[r²SCAN] extra Ag atom in methyl-doped organosilicate glass (SiCOH) at one CH3 to three Si, total charge +1, sample mean over the set of cells (remark: the glass is a bond-switching model): Bader net charge q_B of Ag at the top of the migration barrier = 0.74 e, net spin moment at the migration saddle point = 0.0 μB, shortest interatomic distance to Ag at the migration transition state = 2.26 Å, glass strain energy at the top of the migration barrier = 0.47 eV